Calculated properties

* BaLaPt2 [#166]: r²SCAN real part of the dielectric function at 633 nm 3.0, imaginary part of the dielectric constant at a wavelength of 633 nm 11
* CoCrF6 [#2]: r2SCAN+U elastic stiffness C45 -3.6 GPa, elastic stiffness C46 -1.0 GPa, elastic stiffness C56 -31.5 GPa